Calculated properties

N vacancy with added H and F near the interface of Al2O3 on GaN(0001), interface 1 (Al₂O₃ on Ga-polar GaN(0001)), 1.5 Å into the GaN; HSE06 (remark: one site in one model; the defect moves or rebonds away from this site; includes a wider rearrangement of the stack; its depth differs with its charge; not checked against measurements); passivation reaction energy (negative if exothermic) exchanging atoms with H₂ molecules and F₂ molecules at a Fermi level at mid-gap of GaN: -3.21 eV; passivation reaction energy (negative if exothermic) from HF (Fermi level at mid-gap of GaN): -0.31 eV